First-principles data

## Ga3NPSb (P3m1)
TPSS results
calculated E_g: 0.00 eV